Calculations on Li2Ca4O5 (P-3m1) with an optimally tuned hybrid (PBE-based) yield a calculated band gap indirectness (E_dir − Eg) from the optimally tuned hybrid of 0.43 eV, a tuned short-range Fock exchange fraction α of 31.6 % and a position variance ⟨r²⟩ − ⟨r⟩² of the tuning Wannier function of 1.15 Å².